Computed values

| crystal | space group | system | theory | remark | result |
|---|---|---|---|---|---|
| Lu2SnS4 | Pnma | (101) surface | RPBE | relaxed again into space group Fd-3m, with a volume 14% larger than its try's | *H2O adsorption energy ΔE from RPBE -0.97 eV |
| Ni7Pt (111) surface | No. 225 | slab: large | RPBE | - | *H2O adsorption energy ΔE from RPBE -0.14 eV; *NH3 adsorption energy ΔE from RPBE -0.56 eV; E_ads(H2O) − E_ads(NH3) (RPBE) 0.43 eV |